r²SCAN gives H-substituted rutile GeO2 (P42/mnm) ([H] = 1.5×10²¹ cm⁻³, 2.08% of O sites) (periodic array of neutral dopants, at the undoped r2SCAN lattice, site symmetry mm2) (remark: not checked against measurements) a mean radius R1 of the first coordination shell of H of 1.959 Å, a smallest interatomic separation between H and its nearest neighbors (NN) of 1.821 Å, a longest H nearest-neighbor bond length of 2.235 Å, a displacement of the H atom from its ideal lattice site of 0.14 Å and a mean nearest-neighbour distance at the substitution site in the pristine host of 1.888 Å.